HISS run on near-interface O vacancy in the nitrided SiO₂/4H-SiC system on the polar (0001) and (000-1) faces, in amorphous SiO₂, 3.9 Å from interface 1 (nitrided SiO₂ on Si-face 4H-SiC(0001)), site bonded to 2 Si (remark: one site in one model; a metastable level in HSE06; the same calculation in HSE06 missed its lab check) finished: transition level above valence band of 4H-SiC (+1/0) = 0.41 eV